First-principles data

compound, symmetry, system, functional, remark, result
tetragonal In2S2Se, #109, -, r2SCAN+D3(BJ), -, highest Gamma-point phonon wavenumber of the calculated cell 354.4 cm⁻¹
GaAl2As3, Immm, -, DFT-HSE06, without LO-TO splitting, highest phonon wavenumber at q = 0 (without LO–TO splitting) 237 cm⁻¹
Sc2ZrCu3, P4/mmm, -, DFT-r2SCAN, -, formation energy per atom -0.22 eV per atom
triclinic copper tin fluoride (CuSnF6), #2, uniaxially strained by -1.5% along [010], DFT-HSE06, -, unit cell dimension a 5.225 Å; b 5.291 Å; c lattice constant 5.447 Å; calculated density 4.328 g/cc; ⟨dNN⟩ 1.935 Å; minimum first-shell coordination distance d_min of Cu 1.934 Å